| formula | space group | theory | bulk resistivity times mean free path along the axis where the product is largest [×10⁻¹⁶ Ω m²] |
|---|---|---|---|
| Ba2MgZn3Ga4 | P-4m2 | DFT (r2SCAN) | 20.5 |